Crystal; Case; Functional; Remark; Number of broken back bonds in the cell
N-adsorbed Si(100) (θ = 6.8 N/nm², clean starting surface: p(2×2), buckled dimers); periodic surface cell, 1.18 nm² in area; r²SCAN+rVV10; a rebuilt layer, which a real surface needn't reach; 18
6.2 HF nm⁻² adsorbed on fluorinated anatase TiO2(001) bearing 4.7 terminal F nm⁻²; periodic surface cell, 1.28 nm² in area; r²SCAN+rVV10; a rebuilt layer, which a real surface needn't reach; 5
H-adsorbed β-Si3N4(0001) (rearranged, initially bare, 9.3 atoms/nm²); periodic surface cell, 1.50 nm² in area; r²SCAN+rVV10; a rebuilt layer, which a real surface needn't reach; 9
ZrN(100), starting from the clean surface, with 4.8 N per nm² each exchanged for 2 O; periodic surface cell, 0.84 nm² in area; r²SCAN+rVV10; a rebuilt layer, which a real surface needn't reach; 3
O adsorbed on clean Rh(111), coverage 24.1 nm⁻²; periodic surface cell, 0.75 nm² in area; r²SCAN+rVV10; "a rebuilt layer, which a real surface needn't reach; r2SCAN+rVV10's magnetism here may be an artefact"; 48
Br adsorbed on clean Ir(100), coverage 10.2 nm⁻²; periodic surface cell, 1.18 nm² in area; r²SCAN+rVV10; -; 0
GaN(10-10) with 2.0 × 10¹⁴ OH cm⁻² replaced by Br, starting from one OH per top Ga and one H per top N; periodic surface cell, 0.99 nm² in area; r²SCAN+rVV10; -; 0
initially bare Mo(100), after adsorbing 7.6 Br per nm²; 0.79 nm² cell; r²SCAN+rVV10; r2SCAN+rVV10's magnetism here may be an artefact; 0